First-principles data

BaLaScHfO6 (space group R3)
functional: SevenNet-0 (machine-learned potential)
remark: doubtful: the cell and its end members may not have kept one structure
alloy formation enthalpy from the R3 parent compounds BaLa2HfO6 and BaSc2HfO6: -10.17 meV/atom